DFT results

## MgCo2Ge2 [I4/mmm, no. 139]
DFT (r2SCAN) results
real part of the dielectric function at 633 nm: -4.0
dielectric loss factor ε″ at 633 nm wavelength: 12